Crystal  Space group  Theory  Result
Ca2Mg2Bi3  C2/m  r²SCAN + SOC  hole-band spin splitting 0.00 meV; valence-band spin-splitting strength αv 0.00 eV Å; CB spin splitting 0.00 meV; CB spin-splitting coefficient α 0.00 eV Å
LiTl2SrBr5  Cmc21  r²SCAN + SOC  hole-band spin splitting 18 meV; valence-band spin-splitting strength αv 0.10 eV Å; CB spin splitting 44 meV; CB spin-splitting coefficient α 0.39 eV Å
K2GeTeS2  C2/m  r²SCAN + SOC  hole-band spin splitting 0.00 meV; valence-band spin-splitting strength αv 0.00 eV Å; CB spin splitting 0.00 meV; CB spin-splitting coefficient α 0.00 eV Å
Ba3SrSi2  Pmc21  r²SCAN + SOC  hole-band spin splitting 0.00 meV; CB spin splitting 0.00 meV